Computed values

Cu (Fm3̄m, #225), interstitial-substitutional N-P pair (P on the Cu site), separated by 4.02 Å, 1 host atom adjacent to both, 6 Cu around N, 108-site supercell
functional: PBEsol on rescaled r2SCAN geometries
remark: not checked against measurements; may not be converged with the k-mesh
binding energy (positive if they attract): -0.023 eV